First-principles data

Q: What does DFT (r2SCAN) give for Ga8Al3 in C2/m?
A: The density is 5.64 g/cm^3.

Task: estimate the DFT (r2SCAN) result for tetragonal Ga₁₀NiY₂ in I4/mmm.
Answer: density 6.58 g/cm^3

Q: What does DFT (r2SCAN) give for monoclinic RhSr₃O₆ in C2/m?
A: The density is 5.23 g/cm^3.

Q: What does DFT (r2SCAN) give for monoclinic LaS₂H in P2₁/m (remark: elastically unstable)?
A: The density is 3.78 g/cm^3.

Task: estimate the r²SCAN+rVV10 result for C14H18Cl2N2 in C2.
Answer: density 1.40 g/cm^3

Q: What does DFT (r2SCAN) give for rhombohedral Zn₃Pd₄Sc in R3̄m (remark: elastically unstable)?
A: The density is 9.35 g/cm^3.

Q: What does r²SCAN+rVV10 give for orthorhombic PdY₂BaSe₄ in Cmcm?
A: The density is 5.96 g/cm^3.

Q: What does DFT (r2SCAN) give for FeRhP6 in C2/m?
A: The density is 4.65 g/cm^3.